{"compound": "Pt4Te3SSe4", "system": "ultrathin sheet", "method": "GGA-PBEsol", "remark": "doubtful: the cell and its end members may not have kept one structure", "energy of mixing from PtSSe and PtTeSe as such sheets [meV/atom]": -2.242}
{"compound": "W2Ag(11-20) surface", "space_group": "P-3m1", "system": "9.3 Å film", "method": "r²SCAN", "density of states within about 0.2 eV of the Fermi level [states/eV per atom]": 0.820}
{"compound": "Cr3P", "space_group": "I-4", "system": "Co replacing Cr (Co_Cr) (next to 12 Cr and 2 P), 4.17% Co", "method": "GGA-PBE", "density of states within about 0.4 eV of the Fermi level [states/eV per atom]": 1.008}
{"compound": "GeSi3(11-20) surface", "space_group": "R3m", "system": "11.6 Å film, hydrogen-capped", "method": "LDA", "electron affinity [eV]": 3.84}
{"compound": "CoAgCu2", "space_group": "P3m1", "system": "Fe replacing Co (Fe_Co), 11.1% Fe", "method": "GGA-PBEsol", "density of states within about 0.4 eV of the Fermi level [states/eV per atom]": 0.681, "spin polarisation near the Fermi level [%]": -54.46, "net spin moment of the cell [μB]": 15.23, "largest spin moment on one atom [μB]": 2.770}
{"compound": "GeSb2Te4", "system": "neutral missing Ge atom (V_Ge) in a sheet, 28-atom cell", "method": "GGA-PBEsol", "height between the outermost atoms [Å]": 10.81, "mean outward shift of the defect site's first shell of neighbours [Å]": -0.289, "largest shift of a host atom [Å]": 0.299}
{"compound": "In6Te3Se2S", "space_group": "Cm", "system": "ultrathin sheet, 1 layer", "method": "PBE+D3(BJ)", "formation energy [eV/atom]": -0.31}
{"compound": "B2 YZn", "method": "rSCAN", "density of states within about 0.4 eV of the Fermi level [states/eV per atom]": 0.796}